Computed values

Task: estimate the r2SCAN meta-GGA result for brittle cleavage along a (111) sheet of Se solutes occupying Rh lattice sites in cubic Rh (space group Fm3̄m, cubic) (4.0 Se atoms/nm² (1 per 4 primitive surface cells), charge-neutral supercell, cleaved between atomic layers 2.19 Å apart) (remark: not checked against measurements; r2SCAN probably overstates the clean faces' magnetism).
Answer: change in the rigid work of separation per Se atom (from the pure crystal's) -1.73 eV, peak traction (in rigid separation) 25.8 GPa and relative change in the peak traction (from the pure crystal's) -25.4 %